Computed values

Co3AgCu (Pm), magnesium incorporated on the copper sublattice (site 2 of 2), 1 in 8 by PBEsol -> lattice constant a 2.560 Å, b-axis length 4.172 Å, lattice constant c 11.36 Å, average distance from the dopant site to its 12 nearest neighbors 2.580 Å, change in cell volume per atom 1.002 %
Cu (Fm-3m), Co substituting for Cu, 6.25% Co by r2SCAN -> lattice constant a 3.583 Å, average distance from the dopant site to its 12 nearest neighbors 2.533 Å, change in cell volume per atom 0.301 %
Sc4PdNi2Zn (R-3m), titanium incorporated on the scandium sublattice (next to 4 Ni, 1 Pd and 3 Zn), 1 in 16 by r2SCAN -> lattice constant a 4.551 Å, lattice constant c 22.43 Å, average distance from the dopant site to its 8 nearest neighbors 2.627 Å, change in cell volume per atom -0.744 %
CdHg2Se2Te (Cm), sulfur incorporated on the tellurium sublattice, 1 in 6 by r2SCAN -> lattice constant a 7.664 Å, b-axis length 13.27 Å, lattice constant c 7.263 Å, average distance from the dopant site to its 4 nearest neighbors 2.601 Å, change in cell volume per atom -1.693 %